First-principles data

- Hf$_2$MnB$_2$ [P4/mbm], (101) face, d$_{slab}$ = 7.3 Å: DFT-HSE06 density of states within about 0.2 eV of the Fermi energy 0.269 states/eV per atom, spin polarization P close to the Fermi level 2.37 %, max. atomic spin moment m$_s$ 3.883 μB
- In$_2$Al [C2/c]: DFT-PBEsol density of states within about 0.2 eV of the Fermi energy 0.434 states/eV per atom